First-principles data

r2SCAN+U gives trigonal Ni₂MnBr₆ (space group P3̄1m) an energy of formation of -0.87 eV per atom.

r2SCAN+U predicts that BiNiReO6 (space group P21) has an energy of formation of -1.58 eV per atom.

r2SCAN predicts that rhombohedral Ac₂NiMnO₆ (space group R3̄) has an energy of formation of -2.84 eV per atom.

r2SCAN+rVV10 gives orthorhombic Tl₂MnCr₂O₆ (space group Pnma) an energy of formation of -1.91 eV per atom.